tetragonal RbAgO (I4/mmm, No. 139) ((100) in-plane biaxial strain of -1.5%, no out-of-plane cell relaxation) was studied in GLLB-SC, where its calculated band gap equals 3.6 eV. Within HSE06@PBE, a nanosheet of CdSn3O4 (+2% in-plane uniaxial strain perpendicular to the shortest lattice vector) is found to have a calculated band gap of 2.7 eV. When unstrained In2Te3 (F-43m) is measured, the band gap is 1.0 eV (298 K). Within PW91, orthorhombic In2Te3 (Imm2, No. 44) (uniaxial ε_[001] = +3%, ε⊥ = 0) (remark: doubtful: the gap is so narrow that the bands may be crossed or inverted) is found to have a calculated band gap of 0.1 eV. Within PW91, antifluorite Na2Se (Fm-3m, No. 225) is found to have a calculated band gap of 2.1 eV. Experiment gives unstrained SiC (15R, R3m) a band gap of 3.0 eV (indirect). 15R-SiC (R3m, No. 160) (+0.5% (0001) biaxial strain) was studied in DFT (PBEsol), where its calculated band gap equals 1.8 eV. A nanosheet of TiSnSSe3 (uniaxially strained by +1% along a shortest lattice vector) was studied in hybrid DFT (HSE06), where its calculated band gap equals 0.0 eV. PbSi2Ge3 (I-4m2) (on the lattice of SnSi2Ge3) was studied in SCAN, where its calculated band gap equals 0.0 eV. hexagonal GeC (P63mc, No. 186) (with the lattice vectors of SiC) was studied in PBEsol+D3(BJ), where its calculated band gap equals 2.2 eV. trigonal Sc3InAl2N6 (P3m1, No. 156) (P = 2 GPa) was studied in HSEsol, where its calculated band gap equals 1.6 eV. Within DFT-LDA, orthorhombic In2Ga2N3Sb (Amm2, No. 38) is found to have a calculated band gap of 0.0 eV. tetragonal CaHg2Sb2 (I4/mmm, No. 139) (P = 8 GPa) was studied in DFT (PBEsol), where its calculated band gap equals 0.0 eV. Within HSEsol, hexagonal Ga3N2Sb (P63mc, No. 186) is found to have a calculated band gap of 0.0 eV.